| formula | case | method | remark | transition-state destabilization relative to the clean surface, both energies referenced to the gas (positive = less stable) [eV] |
|---|---|---|---|---|
| decomposition of surface-bound (CH3)3CNH2 to surface-bound CH3C(CH2)(CH3)NH2 and H on Rh(111) with 3.0 coadsorbed CH2CHCH2 per nm² | lateral cell area: 1.01 nm² | rev-vdW-DF2 | this method missed its lab check on clean surfaces' barriers | 0.93 |
| the reaction MoH2Cp2* → MoHCp2* + H* on Mo(110) precovered with 4.6 NH per nm² | 1.75 nm² cell | r2SCAN+rVV10//rev-vdW-DF2 | the same calculation in rev-vdW-DF2 missed its lab check on clean surfaces' barriers | 0.72 |
| Ru(acac)2(CO)2* → Ru(acac)(CO)2* + acac* (acac = acetylacetonate) on Ru(10-15) with a preadsorbed B layer of 10.6 per nm² | 1.69 nm² cell, acac: acetylacetonate | optB88-vdW//rev-vdW-DF2 | the same calculation in rev-vdW-DF2 missed its lab check on clean surfaces' barriers; the barrier may be too high, as the path starts above the reactants' lowest state; the surface itself rearranges; the search may have missed a lower arrangement of the layer; the clean surface was searched harder than the layer; DFT didn't follow the whole path; it binds differently on the clean surface; the clean surface's value is doubtful | 1.17 |